{"compound": "Lu₂S₃ (lutetium(III) sulfide)", "space_group": "P2₁/m, #11", "method": "hybrid DFT (HSE06)", "density [g/cm^3]": 5.983, "mean nearest-neighbor separation [angstrom]": 2.612, "cell parameter a [angstrom]": 6.751, "unit-cell edge length b [angstrom]": 3.905, "unit-cell edge length c [angstrom]": 9.557, "conventional unit-cell parameter β [deg]": 100.6, "observed": "Lu2S3 (rhombohedral, R-3c): density 6.26 g/cm³ (298 K)"}